With PET-OMAD-S+D3(BJ) (machine-learned potential), we obtain for WMoS2Se2 (Pm, No. 6) a formation enthalpy of -0.85 eV per atom.

With SCAN, we obtain for L12 Ag3In (at 15 GPa) (remark: doubtful) a density of states within about 0.2 eV of the Fermi energy of 0.248 states/eV per atom.

With PBE, we obtain for HoTiCo11 (Imm2, No. 44) a formation enthalpy of -0.14 eV per atom.

With rSCAN, we obtain for Sr2SnTiO6 (P4/mmm, No. 123) a calculated minimum direct band gap of 2.702 eV.